Relaxed structures from a DFT study of W on Ta's site at the 1/2⟨111⟩ 71° mixed dislocation in Ta (Im-3m)

They can include metastable forms and reference structures, such as a clean host or a free molecule. Learned potentials proposed many of the starting structures, and made any amorphous part.

The defect in the dipole's cell (Ta413W), relaxed in PBEsol with the first 222 atoms held:
414
Lattice="30.8487 0 -0.4737 1.2608 27.9065 0.4453 0 0 8.5265" pbc="T T T"
Ta 18.21 3.347 -0.18
Ta 26.488 3.178 -0.105
Ta 22.396 5.496 -0.124
Ta 30.56 5.538 -0.113
Ta 26.447 7.771 -0.126
Ta 18.468 7.927 -0.065
Ta 30.692 1.021 -0.037
Ta 14.782 10.532 0.032
Ta 7.152 10.682 0.148
Ta 10.999 13.112 0.087
Ta 7.092 15.407 0.147
Ta 3.541 8.005 0.234
Ta 10.897 8.396 0.165
Ta 4.018 3.467 0.433
Ta 8.194 5.916 0.442
Ta 8.321 1.388 0.553
Ta 16.731 1.161 0.71
Ta 12.544 3.618 0.685
Ta 20.988 3.244 0.791
Ta 25.112 5.465 0.83
Ta 16.938 5.655 0.817
Ta 29.119 7.811 0.797
Ta 29.246 3.231 0.864
Ta 21.11 7.844 0.857
Ta 17.312 10.373 0.935
Ta 13.34 8.198 1.018
Ta 13.573 13.009 0.996
Ta 13.613 17.757 0.997
Ta 9.647 20.142 1.04
Ta 5.534 22.376 1.026
Ta 13.698 22.417 1.038
Ta 9.606 24.735 1.019
Ta 5.402 26.893 0.951
Ta 6.077 8.172 1.098
Ta 9.707 10.812 1.052
Ta 5.829 12.969 1.112
Ta 9.69 15.467 1.05
Ta 5.74 17.719 1.105
Ta 13.751 26.983 1.077
Ta 2.086 10.318 1.183
Ta 2.459 5.63 1.303
Ta 2.677 1.157 1.415
Ta 6.875 3.611 1.431
Ta 11.108 1.388 1.567
Ta 15.388 3.482 1.689
Ta 11.217 5.923 1.664
Ta 23.741 3.183 1.763
Ta 27.831 5.48 1.782
Ta 19.676 5.563 1.765
Ta 23.771 7.785 1.788
Ta 15.867 8.04 1.885
Ta 8.526 8.387 1.937
Ta 8.203 26.988 1.936
Ta 12.26 10.707 1.957
Ta 8.401 13.1 2.016
Ta 12.291 15.434 1.957
Ta 8.356 17.796 2.011
Ta 12.322 20.127 1.968
Ta 8.263 22.433 1.974
Ta 12.353 24.729 1.994
Ta 4.626 10.489 2.079
Ta 16.543 26.885 2.065
Ta 0.925 7.888 2.187
Ta 1.184 3.33 2.306
Ta 5.258 5.752 2.266
Ta 5.515 1.293 2.397
Ta 9.711 3.66 2.478
Ta 13.907 1.295 2.568
Ta 26.488 3.178 2.737
Ta 18.21 3.347 2.662
Ta 22.396 5.496 2.718
Ta 30.56 5.538 2.73
Ta 14.147 5.773 2.69
Ta 26.447 7.771 2.716
Ta 30.692 1.021 2.806
Ta 18.468 7.927 2.778
Ta 14.782 10.532 2.874
Ta 10.998 13.112 2.929
Ta 10.988 17.809 2.925
Ta 10.982 22.448 2.926
Ta 6.848 24.683 2.892
Ta 10.978 27.022 2.926
Ta 10.897 8.396 3.007
Ta 7.152 10.682 2.99
Ta 7.092 15.407 2.989
Ta 6.974 20.103 2.959
Ta 3.541 8.005 3.076
Ta 4.018 3.467 3.275
Ta 8.194 5.916 3.284
Ta 8.321 1.388 3.396
Ta 12.544 3.618 3.527
Ta 16.731 1.161 3.552
Ta 20.988 3.244 3.633
Ta 29.119 7.81 3.639
Ta 29.246 3.231 3.706
Ta 25.112 5.465 3.672
Ta 16.938 5.655 3.659
Ta 21.11 7.844 3.699
Ta 17.312 10.373 3.777
Ta 13.573 13.009 3.838
Ta 13.613 17.757 3.839
Ta 5.402 26.893 3.793
Ta 6.078 8.172 3.94
Ta 13.341 8.199 3.86
Ta 9.707 10.812 3.894
Ta 9.69 15.466 3.893
Ta 5.74 17.719 3.947
Ta 9.647 20.142 3.882
Ta 5.534 22.376 3.869
Ta 13.698 22.417 3.88
Ta 9.606 24.735 3.861
Ta 13.751 26.983 3.919
Ta 2.086 10.318 4.026
Ta 5.829 12.969 3.954
Ta 2.459 5.63 4.145
Ta 2.677 1.157 4.257
Ta 6.875 3.611 4.273
Ta 11.108 1.388 4.409
Ta 15.388 3.482 4.531
Ta 11.216 5.923 4.506
Ta 23.74 3.183 4.605
Ta 27.831 5.48 4.624
Ta 19.676 5.563 4.607
Ta 23.771 7.785 4.63
Ta 15.867 8.04 4.727
Ta 8.527 8.387 4.779
Ta 12.26 10.707 4.799
Ta 12.291 15.434 4.799
Ta 12.322 20.127 4.81
Ta 8.263 22.433 4.816
Ta 12.353 24.729 4.836
Ta 8.203 26.988 4.778
Ta 4.626 10.489 4.921
Ta 8.401 13.1 4.858
Ta 8.356 17.796 4.853
Ta 16.543 26.885 4.907
Ta 0.925 7.888 5.029
Ta 1.184 3.33 5.148
Ta 5.258 5.752 5.108
Ta 5.515 1.293 5.239
Ta 9.711 3.66 5.32
Ta 13.907 1.295 5.41
Ta 18.21 3.347 5.504
Ta 14.147 5.773 5.532
Ta 30.692 1.021 5.648
Ta 26.488 3.178 5.58
Ta 22.396 5.496 5.561
Ta 30.56 5.538 5.572
Ta 26.447 7.771 5.558
Ta 18.468 7.927 5.62
Ta 14.782 10.532 5.716
Ta 6.848 24.683 5.734
Ta 10.897 8.396 5.849
Ta 7.152 10.682 5.833
Ta 10.999 13.113 5.771
Ta 7.092 15.407 5.831
Ta 10.988 17.809 5.767
Ta 6.974 20.103 5.801
Ta 10.982 22.448 5.768
Ta 10.978 27.022 5.768
Ta 3.541 8.005 5.918
Ta 4.018 3.467 6.117
Ta 8.194 5.916 6.127
Ta 8.321 1.388 6.238
Ta 16.731 1.161 6.394
Ta 12.544 3.618 6.369
Ta 20.988 3.244 6.476
Ta 29.246 3.231 6.548
Ta 25.112 5.465 6.514
Ta 16.938 5.655 6.501
Ta 21.11 7.843 6.541
Ta 29.119 7.811 6.482
Ta 17.312 10.373 6.619
Ta 5.402 26.893 6.635
Ta 13.341 8.198 6.702
Ta 9.707 10.812 6.736
Ta 13.573 13.009 6.68
Ta 9.69 15.467 6.735
Ta 13.613 17.757 6.681
Ta 9.647 20.142 6.724
Ta 5.534 22.376 6.711
Ta 13.698 22.417 6.722
Ta 9.606 24.735 6.703
Ta 6.077 8.172 6.782
Ta 5.829 12.969 6.796
Ta 5.74 17.719 6.789
Ta 13.751 26.983 6.761
Ta 2.086 10.318 6.868
Ta 2.459 5.63 6.987
Ta 2.677 1.157 7.099
Ta 6.875 3.611 7.115
Ta 11.108 1.388 7.251
Ta 11.217 5.923 7.347
Ta 23.741 3.183 7.447
Ta 15.388 3.482 7.373
Ta 19.676 5.563 7.45
Ta 27.831 5.48 7.467
Ta 23.771 7.785 7.473
Ta 15.867 8.04 7.57
Ta 8.527 8.387 7.621
Ta 12.26 10.707 7.641
Ta 12.291 15.434 7.642
Ta 8.203 26.988 7.62
Ta 8.401 13.1 7.7
Ta 8.356 17.796 7.695
Ta 12.322 20.127 7.653
Ta 8.263 22.433 7.659
Ta 12.353 24.729 7.678
Ta 16.543 26.885 7.75
Ta 4.626 10.49 7.763
Ta 0.925 7.888 7.871
Ta 1.184 3.33 7.99
Ta 5.258 5.752 7.95
Ta 5.515 1.293 8.081
Ta 9.712 3.66 8.162
Ta 13.907 1.295 8.252
Ta 14.147 5.772 8.374
Ta 10.988 17.809 8.61
Ta 6.974 20.103 8.643
Ta 10.982 22.448 8.611
Ta 6.848 24.683 8.577
Ta 10.978 27.022 8.611
Ta 22.344 0.926 -0.162
Ta 30.352 10.196 -0.19
Ta 30.261 14.946 -0.199
Ta 22.481 10.157 -0.083
Ta 26.402 12.451 -0.136
Ta 22.518 14.906 -0.079
Ta 18.661 12.714 -0.026
Ta 14.875 15.332 0.029
Ta 19.152 22.255 0.096
Ta 3.28 12.8 0.209
Ta 23.555 24.281 0.229
Ta 19.365 26.75 0.204
Ta 27.769 26.521 0.362
Ta 27.918 22.002 0.473
Ta 25.114 0.888 0.831
Ta 25.105 10.105 0.832
Ta 28.999 12.51 0.767
Ta 25.094 14.808 0.828
Ta 28.939 17.236 0.763
W 25.188 19.477 0.766
Ta 21.219 12.582 0.887
Ta 17.434 15.2 0.941
Ta 21.311 17.387 0.886
Ta 17.624 19.986 0.979
Ta 1.227 24.447 0.955
Ta 21.937 22.142 1.069
Ta 17.885 24.565 1.094
Ta 1.961 15.115 1.179
Ta 1.703 19.91 1.153
Ta 22.191 26.612 1.188
Ta 26.377 24.239 1.279
Ta 30.577 26.62 1.36
Ta 30.837 22.16 1.491
Ta 19.552 1.026 1.691
Ta 27.736 10.119 1.746
Ta 27.69 14.818 1.74
Ta 31.464 17.429 1.677
Ta 27.889 0.924 1.821
Ta 19.88 10.251 1.843
Ta 23.802 12.481 1.801
Ta 23.836 17.22 1.795
Ta 27.532 19.532 1.794
Ta 16.119 12.862 1.906
Ta 19.975 15.052 1.852
Ta 16.214 17.662 1.913
Ta 20.227 19.874 1.872
Ta 4.061 24.584 1.925
Ta 4.319 20.025 2.042
Ta 16.416 22.349 1.992
Ta 0.727 12.637 2.148
Ta 4.514 15.277 2.082
Ta 24.87 21.944 2.062
Ta 20.707 24.429 2.07
Ta 24.984 26.515 2.189
Ta 29.218 24.3 2.324
Ta 30.261 14.948 2.644
Ta 22.343 0.926 2.68
Ta 30.352 10.196 2.652
Ta 26.402 12.45 2.706
Ta 26.387 17.1 2.704
Ta 22.75 19.717 2.745
Ta 30.005 19.746 2.654
Ta 22.48 10.157 2.759
Ta 18.66 12.713 2.816
Ta 22.522 14.911 2.76
Ta 18.781 17.541 2.822
Ta 2.568 26.757 2.815
Ta 14.875 15.332 2.871
Ta 14.984 20.068 2.899
Ta 2.787 22.284 2.927
Ta 19.154 22.257 2.941
Ta 3.156 17.595 3.046
Ta 15.106 24.668 2.965
Ta 19.364 26.75 3.047
Ta 3.279 12.8 3.051
Ta 23.557 24.28 3.07
Ta 27.768 26.52 3.203
Ta 27.919 21.994 3.314
Ta 28.999 12.508 3.61
Ta 28.94 17.238 3.606
Ta 25.185 19.494 3.589
Ta 25.114 0.888 3.672
Ta 25.105 10.104 3.673
Ta 21.219 12.583 3.728
Ta 25.095 14.802 3.672
Ta 21.309 17.384 3.729
Ta 17.434 15.2 3.783
Ta 17.625 19.986 3.821
Ta 1.228 24.448 3.797
Ta 21.947 22.138 3.91
Ta 17.884 24.565 3.936
Ta 1.962 15.115 4.021
Ta 1.701 19.91 3.993
Ta 22.19 26.612 4.03
Ta 26.381 24.243 4.122
Ta 30.576 26.62 4.202
Ta 30.84 22.162 4.333
Ta 19.552 1.026 4.533
Ta 31.465 17.426 4.517
Ta 27.736 10.118 4.588
Ta 23.801 12.479 4.642
Ta 27.691 14.818 4.584
Ta 23.829 17.204 4.645
Ta 27.559 19.531 4.648
Ta 27.889 0.925 4.663
Ta 19.88 10.251 4.685
Ta 16.119 12.862 4.749
Ta 19.973 15.052 4.692
Ta 20.226 19.875 4.718
Ta 16.213 17.662 4.755
Ta 16.417 22.35 4.833
Ta 4.061 24.584 4.767
Ta 4.514 15.277 4.924
Ta 4.317 20.025 4.884
Ta 24.884 21.976 4.929
Ta 20.707 24.429 4.911
Ta 0.727 12.637 4.99
Ta 24.985 26.517 5.031
Ta 29.219 24.301 5.166
Ta 22.343 0.927 5.522
Ta 30.352 10.196 5.494
Ta 26.402 12.45 5.549
Ta 30.262 14.947 5.487
Ta 26.385 17.107 5.55
Ta 30.012 19.745 5.495
Ta 22.48 10.156 5.601
Ta 22.518 14.906 5.605
Ta 22.759 19.716 5.589
Ta 18.661 12.714 5.659
Ta 14.874 15.332 5.713
Ta 18.781 17.54 5.665
Ta 14.984 20.068 5.741
Ta 2.567 26.757 5.657
Ta 2.787 22.284 5.769
Ta 19.154 22.256 5.783
Ta 15.106 24.668 5.807
Ta 3.279 12.8 5.893
Ta 3.157 17.595 5.889
Ta 23.553 24.283 5.914
Ta 19.366 26.75 5.889
Ta 27.77 26.523 6.046
Ta 27.901 21.998 6.155
Ta 28.941 17.237 6.447
Ta 25.115 0.888 6.515
Ta 25.105 10.105 6.517
Ta 28.999 12.51 6.452
Ta 25.094 14.803 6.513
Ta 25.192 19.501 6.465
Ta 21.22 12.581 6.571
Ta 17.433 15.2 6.625
Ta 21.31 17.387 6.57
Ta 1.227 24.446 6.64
Ta 17.626 19.986 6.665
Ta 1.702 19.909 6.837
Ta 21.947 22.134 6.754
Ta 17.884 24.565 6.778
Ta 1.961 15.115 6.863
Ta 22.191 26.613 6.872
Ta 26.38 24.246 6.963
Ta 30.577 26.621 7.044
Ta 30.835 22.159 7.174
Ta 19.552 1.026 7.375
Ta 27.736 10.119 7.43
Ta 27.686 14.825 7.428
Ta 31.464 17.426 7.361
Ta 27.889 0.924 7.506
Ta 19.88 10.251 7.527
Ta 23.802 12.481 7.485
Ta 19.974 15.054 7.535
Ta 23.826 17.199 7.487
Ta 27.565 19.537 7.491
Ta 16.119 12.862 7.591
Ta 16.214 17.662 7.598
Ta 20.233 19.875 7.56
Ta 4.061 24.584 7.609
Ta 4.318 20.025 7.727
Ta 16.416 22.35 7.676
Ta 0.728 12.636 7.832
Ta 4.514 15.277 7.766
Ta 24.896 21.969 7.78
Ta 20.709 24.427 7.753
Ta 24.985 26.517 7.873
Ta 29.218 24.301 8.009
Ta 30.012 19.742 8.343
Ta 26.378 17.13 8.398
Ta 22.791 19.722 8.449
Ta 18.782 17.543 8.506
Ta 2.567 26.757 8.499
Ta 14.983 20.068 8.583
Ta 2.787 22.284 8.611
Ta 15.106 24.668 8.65
Ta 3.157 17.595 8.73

The defect in the dipole's cell (Ta413W), relaxed in PBEsol with the first 225 atoms held:
414
Lattice="30.8487 0 -0.4737 1.2608 27.9065 0.4453 0 0 8.5265" pbc="T T T"
Ta 18.21 3.347 -0.18
Ta 26.488 3.178 -0.105
Ta 22.396 5.496 -0.124
Ta 30.56 5.538 -0.113
Ta 26.447 7.771 -0.126
Ta 18.468 7.927 -0.065
Ta 14.782 10.532 0.032
Ta 14.874 15.332 0.028
Ta 7.152 10.682 0.148
Ta 10.999 13.112 0.087
Ta 3.541 8.005 0.234
Ta 10.897 8.396 0.165
Ta 4.018 3.467 0.433
Ta 8.194 5.916 0.442
Ta 8.321 1.388 0.553
Ta 16.731 1.161 0.71
Ta 12.544 3.618 0.685
Ta 20.988 3.244 0.791
Ta 25.112 5.465 0.83
Ta 16.938 5.655 0.817
Ta 29.119 7.811 0.797
Ta 29.246 3.231 0.864
Ta 21.11 7.844 0.857
Ta 17.312 10.373 0.935
Ta 13.34 8.198 1.018
Ta 13.573 13.009 0.996
Ta 13.613 17.757 0.997
Ta 9.647 20.142 1.04
Ta 13.698 22.417 1.038
Ta 9.606 24.735 1.019
Ta 5.402 26.893 0.951
Ta 6.077 8.172 1.098
Ta 9.707 10.812 1.052
Ta 9.69 15.467 1.05
Ta 13.751 26.983 1.077
Ta 2.459 5.63 1.303
Ta 2.677 1.157 1.415
Ta 6.875 3.611 1.431
Ta 11.108 1.388 1.567
Ta 19.551 1.027 1.691
Ta 15.388 3.482 1.689
Ta 11.217 5.923 1.664
Ta 23.741 3.183 1.763
Ta 27.831 5.48 1.782
Ta 19.676 5.563 1.765
Ta 23.771 7.785 1.788
Ta 19.88 10.25 1.843
Ta 15.867 8.04 1.885
Ta 8.526 8.387 1.937
Ta 16.119 12.861 1.906
Ta 16.213 17.662 1.913
Ta 8.203 26.988 1.936
Ta 12.26 10.707 1.957
Ta 8.401 13.1 2.016
Ta 12.291 15.434 1.957
Ta 8.356 17.796 2.011
Ta 12.322 20.127 1.968
Ta 16.417 22.349 1.992
Ta 8.263 22.433 1.974
Ta 12.353 24.729 1.994
Ta 4.626 10.489 2.079
Ta 16.543 26.885 2.065
Ta 0.925 7.888 2.187
Ta 1.184 3.33 2.306
Ta 5.258 5.752 2.266
Ta 5.515 1.293 2.397
Ta 9.711 3.66 2.478
Ta 13.907 1.295 2.568
Ta 26.488 3.178 2.737
Ta 18.21 3.347 2.662
Ta 22.396 5.496 2.718
Ta 30.56 5.538 2.73
Ta 14.147 5.773 2.69
Ta 26.447 7.771 2.716
Ta 18.468 7.927 2.778
Ta 14.782 10.532 2.874
Ta 10.998 13.112 2.929
Ta 14.874 15.332 2.871
Ta 10.988 17.809 2.925
Ta 14.983 20.069 2.899
Ta 10.982 22.448 2.926
Ta 6.848 24.683 2.892
Ta 10.978 27.022 2.926
Ta 10.897 8.396 3.007
Ta 7.152 10.682 2.99
Ta 15.106 24.668 2.965
Ta 3.541 8.005 3.076
Ta 4.018 3.467 3.275
Ta 8.194 5.916 3.284
Ta 8.321 1.388 3.396
Ta 12.544 3.618 3.527
Ta 16.731 1.161 3.552
Ta 20.988 3.244 3.633
Ta 29.119 7.81 3.639
Ta 29.246 3.231 3.706
Ta 25.112 5.465 3.672
Ta 16.938 5.655 3.659
Ta 21.11 7.844 3.699
Ta 17.312 10.373 3.777
Ta 13.573 13.009 3.838
Ta 13.613 17.757 3.839
Ta 5.402 26.893 3.793
Ta 6.078 8.172 3.94
Ta 13.341 8.199 3.86
Ta 9.707 10.812 3.894
Ta 9.69 15.466 3.893
Ta 9.647 20.142 3.882
Ta 13.698 22.417 3.88
Ta 9.606 24.735 3.861
Ta 13.751 26.983 3.919
Ta 2.459 5.63 4.145
Ta 2.677 1.157 4.257
Ta 6.875 3.611 4.273
Ta 11.108 1.388 4.409
Ta 19.551 1.027 4.533
Ta 15.388 3.482 4.531
Ta 11.216 5.923 4.506
Ta 23.74 3.183 4.605
Ta 27.831 5.48 4.624
Ta 19.676 5.563 4.607
Ta 23.771 7.785 4.63
Ta 15.867 8.04 4.727
Ta 19.88 10.25 4.685
Ta 16.119 12.861 4.748
Ta 8.527 8.387 4.779
Ta 12.26 10.707 4.799
Ta 12.291 15.434 4.799
Ta 16.213 17.662 4.755
Ta 12.322 20.127 4.81
Ta 16.417 22.349 4.834
Ta 8.263 22.433 4.816
Ta 12.353 24.729 4.836
Ta 8.203 26.988 4.778
Ta 4.626 10.489 4.921
Ta 8.401 13.1 4.858
Ta 8.356 17.796 4.853
Ta 16.543 26.885 4.907
Ta 0.925 7.888 5.029
Ta 1.184 3.33 5.148
Ta 5.258 5.752 5.108
Ta 5.515 1.293 5.239
Ta 9.711 3.66 5.32
Ta 13.907 1.295 5.41
Ta 18.21 3.347 5.504
Ta 14.147 5.773 5.532
Ta 26.488 3.178 5.58
Ta 22.396 5.496 5.561
Ta 30.56 5.538 5.572
Ta 26.447 7.771 5.558
Ta 18.468 7.927 5.62
Ta 14.782 10.532 5.716
Ta 14.874 15.332 5.713
Ta 14.984 20.069 5.741
Ta 6.848 24.683 5.734
Ta 10.897 8.396 5.849
Ta 7.152 10.682 5.833
Ta 10.999 13.113 5.771
Ta 10.988 17.809 5.767
Ta 10.982 22.448 5.768
Ta 15.106 24.668 5.807
Ta 10.978 27.022 5.768
Ta 3.541 8.005 5.918
Ta 4.018 3.467 6.117
Ta 8.194 5.916 6.127
Ta 8.321 1.388 6.238
Ta 16.731 1.161 6.394
Ta 12.544 3.618 6.369
Ta 20.988 3.244 6.476
Ta 29.246 3.231 6.548
Ta 25.112 5.465 6.514
Ta 16.938 5.655 6.501
Ta 21.11 7.843 6.541
Ta 29.119 7.811 6.482
Ta 17.312 10.373 6.619
Ta 5.402 26.893 6.635
Ta 13.341 8.198 6.702
Ta 9.707 10.812 6.736
Ta 13.573 13.009 6.68
Ta 9.69 15.467 6.735
Ta 13.613 17.757 6.681
Ta 9.647 20.142 6.724
Ta 13.698 22.417 6.722
Ta 9.606 24.735 6.703
Ta 6.077 8.172 6.782
Ta 13.751 26.983 6.761
Ta 2.459 5.63 6.987
Ta 2.677 1.157 7.099
Ta 6.875 3.611 7.115
Ta 11.108 1.388 7.251
Ta 11.217 5.923 7.347
Ta 19.551 1.027 7.376
Ta 23.741 3.183 7.447
Ta 15.388 3.482 7.373
Ta 19.676 5.563 7.45
Ta 27.831 5.48 7.467
Ta 23.771 7.785 7.473
Ta 19.88 10.25 7.527
Ta 15.867 8.04 7.57
Ta 8.527 8.387 7.621
Ta 12.26 10.707 7.641
Ta 16.119 12.861 7.591
Ta 12.291 15.434 7.642
Ta 16.213 17.662 7.598
Ta 8.203 26.988 7.62
Ta 8.401 13.1 7.7
Ta 8.356 17.796 7.695
Ta 12.322 20.127 7.653
Ta 16.417 22.349 7.676
Ta 8.263 22.433 7.659
Ta 12.353 24.729 7.678
Ta 16.543 26.885 7.75
Ta 4.626 10.49 7.763
Ta 0.925 7.888 7.871
Ta 1.184 3.33 7.99
Ta 5.258 5.752 7.95
Ta 5.515 1.293 8.081
Ta 9.712 3.66 8.162
Ta 13.907 1.295 8.252
Ta 14.147 5.772 8.374
Ta 10.988 17.809 8.61
Ta 14.983 20.069 8.584
Ta 10.982 22.448 8.611
Ta 6.848 24.683 8.577
Ta 15.106 24.668 8.65
Ta 10.978 27.022 8.611
Ta 22.344 0.928 -0.163
Ta 30.352 10.196 -0.191
Ta 30.264 14.947 -0.201
Ta 22.481 10.156 -0.084
Ta 26.402 12.451 -0.137
Ta 22.522 14.905 -0.081
Ta 30.69 1.019 -0.036
Ta 18.66 12.713 -0.027
Ta 19.155 22.257 0.098
Ta 3.279 12.801 0.208
Ta 23.55 24.293 0.231
Ta 19.363 26.75 0.204
Ta 27.774 26.518 0.362
Ta 27.88 21.977 0.47
Ta 25.117 0.889 0.83
Ta 25.105 10.105 0.831
Ta 28.999 12.509 0.766
Ta 25.098 14.811 0.824
Ta 28.946 17.224 0.764
Ta 25.194 19.528 0.762
Ta 21.219 12.58 0.885
Ta 17.433 15.199 0.94
Ta 21.312 17.382 0.883
Ta 17.625 19.985 0.979
Ta 5.534 22.376 1.027
Ta 1.222 24.443 0.955
Ta 5.828 12.969 1.112
Ta 5.738 17.719 1.105
Ta 21.946 22.138 1.067
Ta 17.883 24.565 1.094
Ta 2.086 10.319 1.183
Ta 1.962 15.118 1.179
Ta 1.695 19.912 1.151
Ta 22.188 26.617 1.19
Ta 26.384 24.247 1.279
Ta 30.574 26.616 1.361
Ta 30.833 22.156 1.488
Ta 27.736 10.119 1.745
Ta 27.69 14.816 1.739
Ta 31.466 17.431 1.674
Ta 27.89 0.923 1.821
Ta 23.802 12.482 1.798
Ta 19.975 15.052 1.85
Ta 23.831 17.211 1.802
Ta 27.568 19.511 1.788
Ta 20.227 19.872 1.873
Ta 4.059 24.583 1.925
Ta 4.317 20.026 2.042
Ta 0.727 12.637 2.147
Ta 4.514 15.278 2.082
Ta 24.877 21.991 2.095
Ta 20.705 24.43 2.068
Ta 24.988 26.522 2.189
Ta 29.215 24.292 2.327
Ta 30.264 14.947 2.642
Ta 22.344 0.929 2.679
Ta 30.352 10.195 2.651
Ta 26.402 12.45 2.705
Ta 26.386 17.107 2.702
Ta 22.754 19.716 2.744
Ta 30.006 19.745 2.652
Ta 30.689 1.02 2.806
Ta 22.481 10.157 2.758
Ta 18.661 12.713 2.816
Ta 22.521 14.906 2.76
Ta 18.78 17.539 2.821
Ta 2.565 26.756 2.815
Ta 2.787 22.283 2.927
Ta 19.154 22.257 2.94
Ta 7.091 15.407 2.989
Ta 3.157 17.597 3.045
Ta 6.973 20.102 2.959
Ta 19.363 26.75 3.046
Ta 3.279 12.8 3.05
Ta 23.55 24.293 3.074
Ta 27.774 26.519 3.205
Ta 27.891 21.983 3.321
Ta 29 12.507 3.609
Ta 28.943 17.229 3.605
Ta 25.202 19.522 3.604
Ta 25.117 0.888 3.672
Ta 25.105 10.105 3.673
Ta 21.219 12.581 3.727
Ta 25.093 14.804 3.667
Ta 21.311 17.381 3.727
Ta 17.433 15.199 3.782
Ta 17.626 19.984 3.822
Ta 1.224 24.445 3.797
Ta 5.739 17.719 3.947
Ta 21.941 22.14 3.909
Ta 5.534 22.376 3.869
Ta 17.883 24.565 3.936
Ta 2.086 10.319 4.025
Ta 5.829 12.969 3.954
Ta 1.963 15.116 4.021
Ta 1.702 19.912 3.992
Ta 22.189 26.617 4.032
Ta 26.383 24.244 4.12
Ta 30.575 26.615 4.203
Ta 30.833 22.16 4.331
Ta 31.467 17.429 4.516
Ta 27.736 10.118 4.588
Ta 23.802 12.48 4.641
Ta 27.689 14.814 4.58
Ta 23.833 17.212 4.643
Ta 27.89 0.922 4.663
Ta 19.975 15.051 4.692
Ta 27.576 19.504 4.665
Ta 20.228 19.872 4.717
Ta 4.06 24.583 4.767
Ta 4.514 15.278 4.924
Ta 4.318 20.026 4.885
Ta 24.858 21.987 4.936
Ta 20.704 24.432 4.91
Ta 0.728 12.638 4.989
Ta 24.99 26.519 5.032
Ta 29.211 24.289 5.17
Ta 22.344 0.928 5.522
Ta 30.352 10.196 5.493
Ta 26.402 12.45 5.547
Ta 30.26 14.952 5.487
Ta 26.384 17.1 5.548
Ta 30.016 19.745 5.495
Ta 30.69 1.019 5.648
Ta 22.48 10.156 5.601
Ta 22.521 14.907 5.602
Ta 22.762 19.717 5.585
Ta 18.661 12.713 5.658
Ta 18.781 17.539 5.664
Ta 2.566 26.756 5.657
Ta 7.091 15.407 5.831
Ta 6.974 20.103 5.801
Ta 2.787 22.284 5.769
Ta 19.154 22.257 5.782
Ta 3.28 12.8 5.892
Ta 3.156 17.597 5.888
Ta 23.55 24.293 5.916
Ta 19.362 26.751 5.889
Ta 27.774 26.517 6.046
Ta 27.904 21.951 6.188
Ta 25.117 0.888 6.514
Ta 25.105 10.105 6.515
Ta 29 12.509 6.45
Ta 25.094 14.805 6.512
Ta 28.936 17.246 6.455
Ta 25.229 19.523 6.458
Ta 21.22 12.581 6.57
Ta 17.433 15.199 6.625
Ta 21.313 17.384 6.567
Ta 1.224 24.445 6.638
Ta 17.624 19.985 6.663
Ta 5.534 22.375 6.711
Ta 5.829 12.969 6.796
Ta 5.738 17.719 6.789
Ta 1.701 19.911 6.838
Ta 21.944 22.138 6.75
Ta 17.883 24.565 6.779
Ta 2.086 10.319 6.867
Ta 1.961 15.115 6.862
Ta 22.188 26.617 6.874
Ta 26.387 24.24 6.963
Ta 30.574 26.615 7.045
Ta 30.842 22.163 7.173
Ta 27.736 10.119 7.429
Ta 27.69 14.821 7.424
Ta 31.466 17.43 7.359
Ta 27.89 0.922 7.505
Ta 23.802 12.482 7.484
Ta 19.975 15.052 7.534
Ta 23.833 17.211 7.486
W 27.573 19.487 7.487
Ta 20.225 19.873 7.557
Ta 4.059 24.583 7.609
Ta 4.318 20.026 7.728
Ta 0.727 12.638 7.831
Ta 4.513 15.278 7.766
Ta 24.861 21.994 7.776
Ta 20.704 24.43 7.753
Ta 24.989 26.52 7.873
Ta 29.213 24.289 8.011
Ta 29.975 19.749 8.319
Ta 26.393 17.129 8.38
Ta 22.754 19.713 8.422
Ta 18.781 17.539 8.506
Ta 2.565 26.756 8.499
Ta 6.974 20.102 8.643
Ta 2.788 22.282 8.613
Ta 7.091 15.407 8.673
Ta 3.155 17.599 8.731
